Computed values

According to r²SCAN+rVV10, chalcopyrite CuGaS2 (I-42d) has a mass density of 4.46 g/cc, an energy relative to the most stable decomposition products of -67 meV/atom and a cohesive energy of the solid of 4.04 eV/atom. Measurements on CuGaS2 (I-42d) find a density of 4.35 g/cm³ (chalcopyrite).
At the DFT (r2SCAN) level, the YCu$_6$Al$_6$ (103) surface (Immm) shows a specific surface energy of 1.73 J/m^2.
At the G0W0 with the Bethe-Salpeter equation (from r²SCAN) level, KMo$_2$SbO$_8$ (P$\bar{1}$) shows a computed G0W0+BSE optical gap of 3.28 eV, a lowest zero-momentum exciton energy E$_X$ (G0W0/BSE) of 3.33 eV and a computed exciton binding energy included in the optical gap of 0.96 eV.
According to band alignment in G0W0 (on r²SCAN's bands), the (100) surface of W3TeO12 (P1) (remark: from the mean of two faces 0.4 eV apart) has an E$_{vac}$ − E$_{VBM}$ at the G0W0 level of 10.30 eV, an E$_{vac}$ − E$_{CBM}$ (G_0W_0) of 6.72 eV, a height of the G0W0 conduction band minimum above the proton reduction level at pH 7 of -2.69 eV, an E(O2/H2O) − E$_{VBM}$ (G0W0, pH 7) of 5.04 eV and a min(HER margin, OER margin) at pH = 7 (G0W0, lowest-energy facet) of -2.69 eV.